DFT results

At the an optimally tuned hybrid (PBE-based) level, hexagonal InS (P6<sub>3</sub>/mmc, #194) shows a tuned share of exact exchange at short range of 26.4 % and a spread of the Wannier function that it's tuned on of 2.60 Å². At the an optimally tuned hybrid (PBE-based) level, LiNbO3-type ZnSnO3 (R3c) shows a tuned share of exact exchange at short range of 24.5 % and a spread of the Wannier function that it's tuned on of 0.97 Å². At the an optimally tuned hybrid (PBE-based) level, Sr3Al2O6 (R32) shows a tuned share of exact exchange at short range of 31.5 % and a spread of the Wannier function that it's tuned on of 1.15 Å². At the an optimally tuned hybrid (PBE-based) level, CuP2 (P21/c) shows a tuned share of exact exchange at short range of 18.2 % and a spread of the Wannier function that it's tuned on of 2.14 Å². At the an optimally tuned hybrid (PBE-based) level, orthorhombic BaAg<sub>2</sub>SiS<sub>4</sub> (I222, #23) shows a tuned share of exact exchange at short range of 29.8 % and a spread of the Wannier function that it's tuned on of 2.42 Å². At the an optimally tuned hybrid (PBE-based) level, chalcopyrite AgGaTe<sub>2</sub> shows a tuned share of exact exchange at short range of 30.3 % and a spread of the Wannier function that it's tuned on of 3.14 Å². According to an optimally tuned hybrid (PBE-based), CsAgHfSe3 (P21/m) has a tuned share of exact exchange at short range of 28.3 % and a spread of the Wannier function that it's tuned on of 2.82 Å². According to an optimally tuned hybrid (PBE-based), Y12Si5S28 (P1) has a tuned share of exact exchange at short range of 28.5 % and a spread of the Wannier function that it's tuned on of 2.40 Å². At the an optimally tuned hybrid (PBE-based) level, NaBiF6 (sodium hexafluorobismuthate) (#148) shows a tuned share of exact exchange at short range of 37.8 % and a spread of the Wannier function that it's tuned on of 0.85 Å². At the an optimally tuned hybrid (PBE-based) level, orthorhombic K<sub>2</sub>CuNbSe<sub>4</sub> (Fddd, #70) shows a tuned share of exact exchange at short range of 29.7 % and a spread of the Wannier function that it's tuned on of 2.55 Å². At the an optimally tuned hybrid (PBE-based) level, monoclinic Cd<sub>2</sub>Si<sub>2</sub>AsP<sub>3</sub> (C2, #5) shows a tuned share of exact exchange at short range of 22.5 % and a spread of the Wannier function that it's tuned on of 3.23 Å². According to an optimally tuned hybrid (PBE-based), tetragonal In<sub>2</sub>TeSe<sub>4</sub> (I4/m, #87) has a tuned share of exact exchange at short range of 22.8 % and a spread of the Wannier function that it's tuned on of 4.35 Å². According to an optimally tuned hybrid (PBE-based), hexagonal LuInO<sub>3</sub> (P6<sub>3</sub>cm, #185) has a tuned share of exact exchange at short range of 26.7 % and a spread of the Wannier function that it's tuned on of 1.15 Å². At the an optimally tuned hybrid (PBE-based) level, tetragonal Zn<sub>3</sub>P<sub>2</sub>S<sub>8</sub> (I-4m2, #119) shows a tuned share of exact exchange at short range of 32.9 % and a spread of the Wannier function that it's tuned on of 1.89 Å². At the an optimally tuned hybrid (PBE-based) level, orthorhombic Ga<sub>2</sub>AlN<sub>3</sub> (Cmc2<sub>1</sub>, #36) shows a tuned share of exact exchange at short range of 26.7 % and a spread of the Wannier function that it's tuned on of 1.39 Å². According to an optimally tuned hybrid (PBE-based), triclinic ordered Ga<sub>1.5</sub>Al<sub>0.5</sub>O<sub>3</sub> (P-1, #2) has a tuned share of exact exchange at short range of 29.6 % and a spread of the Wannier function that it's tuned on of 0.94 Å². According to an optimally tuned hybrid (PBE-based), chalcopyrite BeSnAs<sub>2</sub> has a tuned share of exact exchange at short range of 24.1 % and a spread of the Wannier function that it's tuned on of 6.74 Å². At the an optimally tuned hybrid (PBE-based) level, Cu2ZnSiS4 (Pc) shows a tuned share of exact exchange at short range of 26.1 % and a spread of the Wannier function that it's tuned on of 4.18 Å². According to an optimally tuned hybrid (PBE-based), triclinic Ba<sub>16</sub>Sn<sub>7</sub>CS<sub>32</sub> (P1, #1) has a tuned share of exact exchange at short range of 32.6 % and a spread of the Wannier function that it's tuned on of 3.11 Å². According to an optimally tuned hybrid (PBE-based), monoclinic La<sub>2</sub>GaN<sub>3</sub> (C2/c, #15) has a tuned share of exact exchange at short range of 14.7 % and a spread of the Wannier function that it's tuned on of 2.72 Å². At the an optimally tuned hybrid (PBE-based) level, Mg2GeO4 (Fd-3m) shows a tuned share of exact exchange at short range of 31.7 % and a spread of the Wannier function that it's tuned on of 0.86 Å². At the an optimally tuned hybrid (PBE-based) level, Cu2Al2SeS3 (C2) shows a tuned share of exact exchange at short range of 26.3 % and a spread of the Wannier function that it's tuned on of 3.38 Å². At the an optimally tuned hybrid (PBE-based) level, orthorhombic RbNa<sub>2</sub>P (Pmmn, #59) shows a tuned share of exact exchange at short range of 29.2 % and a spread of the Wannier function that it's tuned on of 3.63 Å². At the an optimally tuned hybrid (PBE-based) level, trigonal BaCa<sub>2</sub>O<sub>3</sub> (P-3m1, #164) shows a tuned share of exact exchange at short range of 28.0 % and a spread of the Wannier function that it's tuned on of 1.18 Å². At the an optimally tuned hybrid (PBE-based) level, chalcopyrite CuGaTe<sub>2</sub> (I-42d, #122) shows a tuned share of exact exchange at short range of 27.6 % and a spread of the Wannier function that it's tuned on of 7.41 Å². According to an optimally tuned hybrid (PBE-based), orthorhombic Ag<sub>3</sub>AsS<sub>4</sub> (Pmn2<sub>1</sub>, #31) has a tuned share of exact exchange at short range of 24.7 % and a spread of the Wannier function that it's tuned on of 3.26 Å². According to an optimally tuned hybrid (PBE-based), CuAu-ordered CuAlSe<sub>2</sub> (P-4m2, #115) has a tuned share of exact exchange at short range of 26.3 % and a spread of the Wannier function that it's tuned on of 3.11 Å². According to an optimally tuned hybrid (PBE-based), hexagonal KZnSb (P6<sub>3</sub>/mmc, #194) has a tuned share of exact exchange at short range of 31.2 % and a spread of the Wannier function that it's tuned on of 4.41 Å². At the an optimally tuned hybrid (PBE-based) level, rhombohedral BaHf(BO<sub>3</sub>)<sub>2</sub> (R-3c, #167) shows a tuned share of exact exchange at short range of 32.8 % and a spread of the Wannier function that it's tuned on of 1.07 Å². At the an optimally tuned hybrid (PBE-based) level, rhombohedral SrPb<sub>3</sub>S<sub>4</sub> (R-3m, #166) shows a tuned share of exact exchange at short range of 19.7 % and a spread of the Wannier function that it's tuned on of 4.60 Å². At the an optimally tuned hybrid (PBE-based) level, orthorhombic Y<sub>2</sub>TiO<sub>5</sub> (Pnma, #62) shows a tuned share of exact exchange at short range of 27.3 % and a spread of the Wannier function that it's tuned on of 1.22 Å². According to an optimally tuned hybrid (PBE-based), β-Ga<sub>2</sub>Se<sub>3</sub> (Cc, #9) has a tuned share of exact exchange at short range of 32.7 % and a spread of the Wannier function that it's tuned on of 2.47 Å².